DFT results

Task: estimate the PBEsol result for a (001)-oriented surface of Au2PdMg8 (Immm) (6.2 Å film).
Answer: E_vac − E_F 3.88 eV

Q: What does HSE06 give for a (110) slab of CuTiHf (about 11 Å thick)?
A: The E_vac − E_F is 4.04 eV.

Task: estimate the vdW-DF-cx result for a (311)-oriented surface of L12 Pt3Cr (3.5 Å film).
Answer: E_vac − E_F 4.92 eV

Task: estimate the r2SCAN result for a (010)-oriented surface of GaNi2La2 (C2/c) (8.2 Å film).
Answer: E_vac − E_F 2.99 eV

Q: What does LDA give for a (001) slab of Bi2Pd4Sr (about 11 Å thick (on the ordered crystal's own axes), with As for the outermost Bi)?
A: The E_vac − E_F is 3.90 eV.

Task: estimate the PBEsol result for a (10-10)-oriented surface of polonium (Po) (R-3m) (8.2 Å film).
Answer: E_vac − E_F 4.30 eV

Q: What does optPBE-vdW give for a (010)-oriented surface of AlCuAg (P2_1/m) (11.0 Å film) (remark: doubtful)?
A: The E_vac − E_F is 4.79 eV.

Task: estimate the r2SCAN result for a (100)-oriented surface of InAg2Sr2 (P4/mbm) (8.1 Å film).
Answer: E_vac − E_F 2.53 eV

Q: What does HSE06 give for a (100)-oriented surface of Ga2PtZr2 (P4/mbm) (6.5 Å film)?
A: The E_vac − E_F is 3.55 eV.

Task: estimate the PBEsol result for a (110)-oriented surface of IrFe2Zr3 (P4/mmm) (6.8 Å film).
Answer: E_vac − E_F 4.16 eV

Q: What does LDA give for the (110) surface of CuSnSb2 (I-42d) (6.5 Å film)?
A: The E_vac − E_F is 4.97 eV.

Q: What does r²SCAN+rVV10 give for a (010)-oriented surface of AlScGe (Cmcm) (19.6 Å film)?
A: The E_vac − E_F is 2.98 eV.